Computed values

According to PET-OMat-S (machine-learned potential), ScHfSn (P4/nmm) has a compression modulus of 77 GPa.
According to MACE-MPA-0 (machine-learned potential), BaRuCoAs2 (I-4m2) has a compression modulus of 78 GPa.